Calculated properties

wurtzite mercury telluride(10-10) (15.9 Å thick layer) was studied in DFT-PBEsol, where its ionization potential equals 4.86 eV. As measured, HgTe (F-43m) has an ionisation energy of 5.5 eV (photoelectric threshold).

orthorhombic MgZnO<sub>2</sub>(010) in Pmc2<sub>1</sub> (16.8 Å thick layer) was studied in revPBE+D3(BJ), where its ionization potential equals 5.01 eV.

Within HSE06@PBE, the (11-20) surface of InAlO3 in R3c (10.3 Å film) is found to have an ionization potential of 7.87 eV.

rhombohedral yttrium oxide(0001) in R-3c (12.5 Å thick layer) was studied in DFT (LDA), where its ionization potential equals 3.75 eV.